Computed values

In3Co3Ir3HfLu2 (#44) | rev-vdW-DF2 (remark: not the ground state; doubtful: it includes the strain energy of another functional's geometry) | energy of mixing ΔE_mix (reference states: LuIrCoIn and HfIrCoIn, both in space group F-43m): -9.852 meV/atom